{"formula": "MoCu", "sg": "P21/m", "case": "on the lattice of MoAg", "xc": "DFT (PBEsol)", "remark": "doubtful", "average Fermi velocity [10⁵ m/s]": 4.278}
{"formula": "ScIn3Se6", "sg": "R3m", "xc": "PET-OMat-S+D3(BJ) (machine-learned potential)", "E_form [eV per atom]": -0.8}
{"formula": "SrCaHf3O8", "sg": "Cm", "xc": "HSE12", "computed band gap Eg [eV]": 6.4}
{"formula": "BaRa3Pd2O6", "sg": "C2", "xc": "PET-MAD-S 1.6 (machine-learned potential)", "ΘD (elastic) [K]": 279.2}
{"formula": "ScRhS", "sg": "F-43m", "xc": "MACE-MPA-0 (machine-learned potential)", "lowest q = 0 optical phonon frequency ν_opt (minus sign if imaginary) [cm-1]": 78.69}
{"formula": "HfVI6", "sg": "C2/m", "case": "+0.75% biaxial strain in the (0001) plane", "xc": "r2SCAN+D3(BJ)", "distance from hafnium to the furthest atom in its first coordination sphere [angstrom]": 2.842, "ε⊥ (normal to the (0001) plane) [%]": -0.105}
{"formula": "Ga7As6N", "sg": "I-4m2", "xc": "r2SCAN meta-GGA", "electron effective mass m* [m_0]": 0.05}
{"formula": "indium gallium zinc oxide", "sg": "R3m", "measured": "InGaZnO4 (R-3m): band gap = 3.5 eV (single crystal)", "xc": "HSEsol", "computed band gap Eg [eV]": 2.8}